HSE06+D3 predicts that tetragonal Li2HgSiTe4 (space group I-42m) has a magnetic moment of 0.00 μB per atom. r2SCAN+rVV10 gives rhombohedral SnTe a magnetic moment of 0.00 μB per atom. r²SCAN gives monoclinic Ca2TiNbO6 (space group P2_1/c) (remark: the magnetic order is undecided) a magnetic moment of 0.00 μB per atom. r²SCAN predicts that GeSi3 (space group R-3m) has a magnetic moment of 0.00 μB per atom. r²SCAN predicts that tetragonal NiBeSi (space group P4/nmm) (remark: the magnetic order is undecided) has a magnetic moment of 0.04 μB per atom. r²SCAN predicts that B4As3P (space group I-42m) has a magnetic moment of 0.00 μB per atom. PBEsol gives tetragonal TiNbC2 (space group P4/mmm) a magnetic moment of 0.00 μB per atom. r²SCAN predicts that orthorhombic MgZn2N2 (space group Ibca) has a magnetic moment of 0.00 μB per atom. HSE06 predicts that monoclinic Y2(CN2)3 (space group C2/m) has a magnetic moment of 0.00 μB per atom. PBEsol gives orthorhombic ZrCoP (space group Pnma) a magnetic moment of 0.00 μB per atom. r2SCAN+rVV10 predicts that rhombohedral Cu3TiTe3I (space group R3m) has a magnetic moment of 0.00 μB per atom. r²SCAN predicts that La3ThSi8 (space group P6/mmm) has a magnetic moment of 0.00 μB per atom. HSE06 gives baddeleyite-type TiO2 (space group P2_1/c) a magnetic moment of 0.00 μB per atom. HSEsol gives orthorhombic ZrSnO4 (space group Cmmm) a magnetic moment of 0.00 μB per atom. r²SCAN gives Zr5Ga3 (space group P63/mcm) a magnetic moment of 0.15 μB per atom. r²SCAN gives hexagonal Pd2Be3Si (space group P6_3/mmc) a magnetic moment of 0.00 μB per atom. r²SCAN gives monoclinic Co3Ni2Pt3Cu (space group C2) a magnetic moment of 0.95 μB per atom. r2SCAN+rVV10 predicts that monoclinic InPSe2S2 (space group C2/m) has a magnetic moment of 0.00 μB per atom. HSE06 gives monoclinic MgZr4N6 (space group C2) a magnetic moment of 0.00 μB per atom. r²SCAN predicts that Ti3Mo5Rh2 (space group P4/mmm) has a magnetic moment of 0.00 μB per atom. HSE06 predicts that Pb3As4O9 (space group R3) has a magnetic moment of 0.00 μB per atom. r²SCAN predicts that tetragonal Ba2TiNb4O9 (space group P4/mmm) has a magnetic moment of 0.00 μB per atom. r2SCAN+U predicts that Fe5B2N2F10 (space group P21) has a magnetic moment of 0.00 μB per atom. HSE06 gives La2ScAlO6 (space group P21/c) a magnetic moment of 0.00 μB per atom.